formula, space group, functional, remark, excess enthalpy over a mechanical mixture of I4/mmm Sc₂BC₂ and I4/mmm Zr₂BC₂ [meV/atom]
Zr₃ScB₂C₄, Amm2, LAK, doubtful: it includes the strain energy of another functional's geometry, -21.12